First-principles data

Compound; Space group; Case; Functional; Remark; Result
Mo(110), with half a layer of O in threefold hollows (2×1); -; recoil ejection of Mo from the surface, kick along the outward normal to the Mo atom, which has 10 Mo-Mo and 1 Mo-O bonds to the surface and lies 1.20 Å below the highest atom, 1.12 nm² cell at 0 K, one trajectory after a recoil of 9.246 eV; r2SCAN molecular dynamics; -; "magnetic moment within the Mo's atomic spheres (at 13.78 fs) 0.00 μB; magnetic moment within the Mo's atomic spheres (at 25.75 fs) 1.85 μB; magnetic moment within the Mo's atomic spheres (at 41.68 fs) 3.19 μB; magnetic moment within the Mo's atomic spheres (at 59.28 fs) 3.92 μB; magnetic moment within the Mo's atomic spheres (at 77.28 fs) 4.13 μB; magnetic moment within the Mo's atomic spheres (at 98.28 fs) 4.08 μB"
Lu(C5H5)3 in solid form; -; molecular crystal, space group P212121, 4 formula units per primitive cell, hypothetical packing copied from the Yb analogue; r2SCAN+rVV10//rev-vdW-DF2; the same calculation in rev-vdW-DF2 missed its lab check on differences between like compounds; "static sublimation energy (no vibrations) 126.7 kJ/mol; sublimation enthalpy at 298 K 121.2 kJ/mol"
neutral complex [Si(H3SiO4)2(OH)2] in water; -; "tetrahedral, singlet, ligand bound by 2 O, protonated at O ×6; ligand, in any protonation state: silicate"; ωB97M-V/SMD//B3LYP-D4 with no outer waters; -; "intrinsic atomic orbital charge on Si 1.98 e; mean intrinsic atomic orbital charge per H3SiO4 ligand -0.51 e; mean intrinsic atomic orbital charge per hydroxide ligand -0.48 e; intrinsic atomic orbital charge on the most positive H 0.431 e"
Y2Ni2Sn; Immm; r2SCAN structure, axes a < b < c; r2SCAN + SOC; -; "ballistic conductance per area (across the (001) plane) 0.486 ×10¹⁵ S/m²; ballistic conductance per area (across the (100) plane) 0.502 ×10¹⁵ S/m²; ballistic conductance per area (across the (010) plane) 0.394 ×10¹⁵ S/m²; ballistic conductance per area (across the (110) plane) 0.472 ×10¹⁵ S/m²; ballistic conductance per area (across the (101) plane) 0.507 ×10¹⁵ S/m²; ballistic conductance per area (across the (011) plane) 0.426 ×10¹⁵ S/m²"
one tin atom on an unsupported 1T-phase SnS2 monolayer with one sulfur vacancy on the upper side; -; -; rev-vdW-DF2 on r2SCAN+rVV10 geometries; the same calculation in r2SCAN+rVV10 missed its lab check; "energy relative to the free atom (at the transition state for passing through) -1.17 eV; energy relative to an adatom on the pristine sheet (at the transition state for passing through) 1.57 eV"
the reactant complex of the gas-phase protolysis WCl5 + CH3OH → W(CH3O)Cl4 + HCl; -; doublet; ωB97M-V//ωB97X-D3(BJ); "not checked against measurements; strong spin-orbit coupling is left out"; enthalpy at 298 K relative to the separated reactants -83.3 kJ/mol
clean C54-TiSi2(001); -; "reaction MoCl5 → MoCl4* + Cl* at a full inhibitor layer of acetic acid (bound by AcOH → C2H3O2* + H*; 3.2 per nm²), lateral cell area: 1.57 nm²"; r2SCAN+rVV10; "not checked against measurements; other bonds change too; the slab has a lower form"; reaction energy (from the separated reactants to the adsorbed products) -3.16 eV
bare TiN(100) slab; -; "tricarbonyl(1,3-cyclohexadiene)ruthenium adsorbed on a full inhibitor layer of acetylacetone (enol) (bound by Hacac → C5H7O2* + ½ H2; 3.4 per nm²), lateral cell area: 1.78 nm²"; r2SCAN+rVV10; its electronic state is in doubt; "shortest distance from the molecule's H to an inhibitor's H 2.09 Å; height of the precursor's Ru above the undisturbed layer's top heavy atom 3.4 Å; net Bader charge of the adsorbed molecule -0.02 e"
amorphous indium gallium oxide with an atomic In:Ga ratio of 1:1; -; "O atom (bonded to 1 In and 2 Ga; 2.55 Å from the defect) at an O vacancy holding one H (charge -1; as H on metal; the missing O was bonded to 3 In and 1 Ga; nearest metals Ga at 1.7 Å, In at 1.8 Å, In at 2.5 Å, Ga at 3.6 Å and Ga at 3.7 Å)"; HSE06 on r2SCAN geometries; "such values missed their lab check; a learned potential made the glass; metals trap two of the electrons, and in HSE06 such forms are almost never as stable as charge +1"; quadrupole coupling C_Q of ¹⁷O 4.71 MHz
HexSH adsorbed on α-cristobalite SiO2(101) with 4.9 single silanols per nm²; -; molecular adsorbate, areal density 0.61 nm⁻²; ωB97M-V//r2SCAN+rVV10; the same calculation in r2SCAN+rVV10 missed its lab check; adsorption energy (negative if bound) -0.82 eV
clean Si(001)-(2×1) apart from the reaction site; -; "reaction SiCl2* → SiCl* + Cl* (decomposition of an adsorbed fragment; the group's Cl moves to a surface Si atom that is two bonds from its site) bridging the two atoms of one dimer (Si and Si), 2.36 nm² slab cell"; r2SCAN+rVV10; "not checked against measurements; a state with two lone dangling bonds may have a lower, spin-polarized form"; reaction energy -0.04 eV
gas-phase reaction WOI3 → WI3 + O; -; -; r2SCAN+rVV10//PBE0-D3(BJ); not checked against measurements; reaction enthalpy at 298 K 702.4 kJ/mol